Computed values

[hybrid DFT (HSE06)] Ni3PtFe3Mn (space group P4mm), (110) slab, 3.7 Å film: net magnetic moment μ = 2.20 μ_B/atom